First-principles data

Within PBEsol, Si: the Si(001) surface with 1 B, 1 Cl and 2 H added, structure ddaa42 is found to have an E − E_initial of -3.85 eV.